Calculated properties

Task: estimate the one-shot HSE06 on r2SCAN+rVV10 orbitals and geometries result for a freestanding (011)-oriented monoclinic HfO2 (P21/c) thin film with a thickness of 8 cation layers (each surface carrying 3 added HCl per 37 Å²) (remark: not checked against measurements; some molecules are loosely bound and turn easily; sensitive to the arrangement of H; the k-mesh can miss a band edge).
Answer: mean electron affinity χ of the two faces, referenced to the bulk conduction band minimum 3.75 eV